When Au on MoS2 is measured, the Schottky barrier for electrons is 0.2 eV. Within r2SCAN+rVV10 with HSE06 band edges, fcc gold(111) on rhombohedral molybdenum disulfide (0001) (remark: this method failed a lab check: a barrier's change between two metals on one substrate) is found to have an electron Schottky barrier of 0.577 eV and a hole Schottky barrier of 0.833 eV.

I-4 Ti3Ge(100) on P3221 SiO2(10-10) was studied in r2SCAN+rVV10 with HSE06 band edges (remark: this method failed a lab check: a barrier's change between two metals on one substrate), where its electron Schottky barrier equals 2.32 eV and its hole Schottky barrier equals 5.54 eV.

In on InAlP2(110) was studied in r2SCAN with HSE06 band edges (remark: this method failed a lab check: a barrier's change between two contacts on one III–V crystal; this method failed a lab check: a barrier's change between two nitrides or other such compounds on Si or Ge), where its electron Schottky barrier equals 1.25 eV and its hole Schottky barrier equals 0.985 eV.

P63/mmc WB2(0001) on R-3m NiBr2(0001) was studied in r2SCAN+rVV10 with HSE06 band edges (remark: this method failed a lab check: a barrier's change between two metals on one substrate), where its electron Schottky barrier equals 1.02 eV and its hole Schottky barrier equals 2.27 eV.

Within r2SCAN+rVV10 with HSE06 band edges, single-layer platinum diselenide supported on titanium carbide (100) (remark: this method failed a lab check: a barrier's change between two contacts, against spectra) is found to have an electron Schottky barrier of 0.648 eV and a hole Schottky barrier of 1.09 eV.

Within r2SCAN+rVV10 with HSE06 band edges, cubic titanium carbide (100) on β-BeO2H2(011) (remark: this method failed a lab check: a barrier's change between two metals on one substrate) is found to have an electron Schottky barrier of 2.59 eV and a hole Schottky barrier of 5.01 eV.

Within r2SCAN+rVV10 with HSE06 band edges, cementite-type Cr3C(010) on tetragonal Ba4As2O(101), fit 2 (remark: this method failed a lab check: a barrier's change between two metals on one substrate) is found to have an electron Schottky barrier of -0.139 eV and a hole Schottky barrier of 1.27 eV.

Within r2SCAN+rVV10 with HSE06 band edges, single-layer tungsten diselenide supported on tantalum disulfide (remark: this method failed a lab check: a barrier's change between two contacts, against spectra) is found to have an electron Schottky barrier of 1.91 eV and a hole Schottky barrier of -0.159 eV.

the Er3Si5/gallium arsenide (110) interface was studied in r2SCAN with HSE06 band edges (remark: this method failed a lab check: a barrier's change between two contacts on one III–V crystal; this method failed a lab check: a barrier's change between two nitrides or other such compounds on Si or Ge; 4f levels left out), where its electron Schottky barrier equals 0.227 eV and its hole Schottky barrier equals 0.998 eV.

Within r2SCAN+rVV10 with HSE06 band edges, D03 LaMg3(110) on X1-La2SiO5(100), fit 2 (remark: this method failed a lab check: a barrier's change between two metals on one substrate) is found to have an electron Schottky barrier of 1.68 eV and a hole Schottky barrier of 4.56 eV.

Within r2SCAN+rVV10 with HSE06 band edges, Fm-3m NiSi2(111) on F-43m BP(111)B, fit 2 (remark: this method failed a lab check: a barrier's change between two metals on one substrate) is found to have an electron Schottky barrier of 1.16 eV and a hole Schottky barrier of 0.791 eV.

Within r2SCAN+rVV10 with HSE06 band edges, Imm2 Cu2SnTe3(010) on I-42d AgInS2(101) (remark: this method failed a lab check: a barrier's change between two metals on one substrate) is found to have an electron Schottky barrier of 0.0297 eV and a hole Schottky barrier of 1.42 eV.